Simulation summary

Within LDA, Cd₂HgSTe₂ (010) (space group Imm2) (6.7 Å slab) (remark: doubtful: it includes the strain energy of another functional's geometry) is found to have a specific surface energy of 0.36 J/m^2.
Within revTPSS, Nb substituting for Ti in TiTaRu2 (space group P4/mmm) (1 in 8) (remark: doubtful: it includes the strain energy of another functional's geometry) is found to have a substitutional energy of 1.47 eV.
Sc₂TiSiO₇ (space group Cm) was studied in PBEsol, where its frequency of the highest optical mode at Γ in the computed cell equals 994.8 cm⁻¹ and its excess enthalpy over a mechanical mixture of C2/m Sc₂Si₂O₇ and C2/m Sc₂Ti₂O₇ equals 7.622 meV atom⁻¹.
Si₃GeSn₂ (100) (space group Imm2) (8.2 Å thick hydrogen-passivated film) was studied in LDA, where its electron affinity χ equals 3.72 eV.
Within WC, rutile-type CrO₂ is found to have a magnetization M of 0.67 Bohr magnetons per atom. When CrO2 (P42/mnm) is measured, the saturation moment per atom is 0.677 μB (0 K).
Al4P2AsSb (space group R3m) was studied in PBEsol, where its lattice parameter a equals 4.019 Å, its lattice constant c equals 39.53 Å, its volumetric mass density equals 3.303 g/cm3, its average nearest-neighbor distance equals 2.420 Å and its shortest interatomic distance equals 2.367 Å.
Within r2SCAN, a (001) surface slab of AuSn₄ (thickness ≈ 10 Å) is found to have a vacuum work function of 4.46 eV.
CsK3Ag2Bi2 (space group Pm) was studied in PBE, where its effective mass of electrons equals 0.17 m_e.
The (11-20) surface of AuYS2 (space group P3m1) (4.4 Å film) was studied in PBE, where its extent of the slab's atomic coordinates along the surface normal equals 2.764 Å.
La2Pt3AuSi4 (space group C2) was studied in PBE, where its density of electronic states g(E) within roughly 0.4 eV on either side of the Fermi level equals 0.406 states/eV per atom.
A (11-20) film of TaN (about 10 Å thick, with V for the outermost Ta) was studied in HSE06, where its theoretical electronic band gap equals 0.00 eV.
CdSnO3 (space group R32) was studied in MACE-MPA-0 (machine-learned potential), where its mean atomic volume equals 13.4 Å³ per atom.
Within LDA, NbSiC₂ (10-10) (space group P6₃mc) (11.0 Å slab) is found to have an average nearest-neighbor distance of 1.904 Å, an extent of the slab's atomic coordinates along the surface normal of 10.57 Å and a shortest interatomic distance of 1.790 Å.
Ni₃PtGe₂Si₂ (space group Pm) was studied in optB88-vdW, where its density of electronic states g(E) within roughly 0.4 eV on either side of the Fermi level equals 0.327 states/eV per atom and its excess enthalpy over a mechanical mixture of P21/m Ni₂GeSi and P21/m Pt₂GeSi equals 2.004 meV atom⁻¹.
A (111)-oriented surface of gray tin (Sn) (3.8 Å thick hydrogen-passivated film) was studied in r2SCAN, where its γ (relative to bulk and molecular H₂) equals 0.371 J/m^2.
Within PBEsol, the (110) surface of Na2ZnGeO4 (space group C2221) (10.9 Å film) is found to have an E_vac − E_VBM of 5.50 eV.
Within PET-MAD-S 1.6 (machine-learned potential), MgZnO₂ (11-20) (space group P3m1) (4.9 Å slab) is found to have a specific surface energy of 1.39 J/m^2.
Within MACE-MPA-0 (machine-learned potential), neutral lithium at an interstitial site in Si₃Sn (space group P-4m2) (+1.6% biaxial (001) strain, 32-atom supercell, Si-rich conditions) is found to have a formation enthalpy of -0.26 eV.
Within SevenNet-l3i5 (machine-learned potential), SrPbZrTiO₆ (space group Pm) is found to have a frequency of the highest optical mode at Γ in the computed cell of 711.6 cm⁻¹.
MgCdSSe (11-20) (space group P3m1) (4.2 Å slab) was studied in PBE, where its specific surface energy equals 0.30 J/m^2.
Ge₂SiC (11-20) (space group R3m) (8.8 Å slab) was studied in PBE, where its vacuum work function equals 4.55 eV.
A neutral Li vacancy (next to 1 Cd, 6 Li and 7 Mg) in Li4Mg3Cd (space group R-3m) (32-atom cell) was studied in r2SCAN, where its density of electronic states g(E) within roughly 0.4 eV on either side of the Fermi level equals 0.349 states/eV per atom.
Within PBE+D3(BJ), a freestanding sheet of PtS₂ (space group P-3m1) (2L) is found to have a hole effective mass mh* harmonically averaged over directions of 0.485 m_e.
epsilon-Ag₃Sn (100) (11.9 Å slab) was studied in PBE+D3 (remark: doubtful: it includes the strain energy of another functional's geometry), where its specific surface energy equals 1.06 J/m^2.
CoNi (001) (space group Fd-3m) (6.9 Å slab) was studied in PBEsol (remark: doubtful), where its magnetization M equals 1.25 Bohr magnetons per atom.
A freestanding sheet of HfTiTeSe₃ was studied in AM05 (remark: doubtful: it includes the strain energy of another functional's geometry), where its mixing energy relative to isostructural HfTiSe₄ and HfTiTe₄ sheets equals 2.781 meV atom⁻¹.
MoN (space group P6₃/mmc) was studied in WC, where its density of electronic states g(E) within roughly 0.4 eV on either side of the Fermi level equals 0.426 states/eV per atom.
PdNiSi2 (space group P21/m) was studied in rev-vdW-DF2 (remark: doubtful: the k-mesh, or the interpolation on it, may be too coarse), where its density of electronic states g(E) within roughly 0.2 eV on either side of the Fermi level equals 0.309 states/eV per atom.
Within PBE, Si5Ge3 (space group P-43m) is found to have a frequency of the highest optical mode at Γ in the computed cell of 455.8 cm⁻¹.
Within LDA, Ba₃Sr₃P₄O₁₆ (space group C2/m) is found to have a theoretical largest Eg near the Fermi energy of 5.345 eV and a theoretical energy of the lowest unoccupied state relative to the highest occupied state of 5.345 eV.
A freestanding sheet of romarchite (SnO) (3L) was studied in LDA, where its electron affinity χ equals 4.10 eV. Experimentally, SnO (P4/nmm) has an electron affinity of 3.8 eV (printed film about 4 nm thick, UPS).
In₃Al₆CN₈ (space group P1) (two solute atoms far from each other) was studied in SevenNet-0+D3(BJ) (machine-learned potential), where its E_int of the pair (< 0 for attraction) equals -0.203 eV.